First-principles data

* pristine Si(001)(2×1), band of the bend of SiH bonded to two Cl and Ge (the higher in wavenumber of 2 such; one mode per cell) at the reacting site after the step SiH2Cl2(g) → SiHCl2* + H* (at the two atoms of one dimer (bare Si and bare Ge)), simulation cell of 2.4 nm²: DFT (PBEsol) (remark: not checked against measurements; the product may have lower forms; rough, from few k-points) total in-plane IR intensity per cell (both components added) 48 km/mol
* OH-terminated amorphous SiO2 (4.1 OH nm⁻²), band of the rock of CH3 bonded to N (the higher in wavenumber of 2 such; 3 modes per cell) at the reacting site before the step O-H* + O-Hf(NEtMe)3* → (O)2Hf(NEtMe)2* + HNEtMe (earlier: Hf(NEtMe)4 binds at O-H and loses NEtMe as HNEtMe), simulation cell of 1.5 nm²: DFT (PBEsol) (remark: not checked against measurements; one small patch, and a learned potential made the glass) infrared band strength per cell for out-of-plane polarisation 13 km/mol